With B3LYP-D4/C-PCM with no outer waters, we obtain for [VO(OH)(H2O)4]+ in aqueous media (distorted octahedral, doublet) a V–O distance (terminal oxo) of 1.595 Å, a bond length R(V–OH) of 1.867 Å, a r_min(V–O_water) of 2.069 Å and a V–H2O bond length (max) of 2.345 Å.
Calculations on [VO3(OH)]2− in water (tetrahedral, singlet) with B3LYP-D4/C-PCM with no outer waters yield a V–O distance (terminal oxo) of 1.678 Å and a bond length R(V–OH) of 1.878 Å.